Simulation summary

compound	space group	system	functional	remark	b(¹⁹⁵Pt) (A_∥ = a_iso + 2b) [MHz]
c-silicon	-	substitutional Te dopant complexed with a substitutional Pt dopant, charge +1, spin 1/2, about Cs symmetry, nucleus: Pt with 3 Si at 2.32 to 2.33 Å and 1 Te at 2.59 Å, part of the defect and with the most spin	HSE06	transition-metal guests' couplings missed their lab check; the orbital term is left out, and may be large	298
w-aluminum nitride	-	substitutional Pt on the Al site, charge 0, spin 3/2, about C3v symmetry, nucleus: Pt with 4 N at 2.09 to 2.10 Å, part of the defect and with the most spin	HSE06	transition-metal guests' couplings missed their lab check; the orbital term is left out, and may be large	-6.20
wurtzite zinc(II) oxide	No. 186	substitutional Pt on the Zn site, charge -1, spin 1/2, about Cs symmetry, nucleus: Pt with 3 O at 2.04 to 2.29 Å and 2 Zn at 2.67 to 2.68 Å, part of the defect and with the most spin	PBEsol on HSE06 geometries	transition-metal guests' couplings missed their lab check; the orbital term is left out, and may be large	-153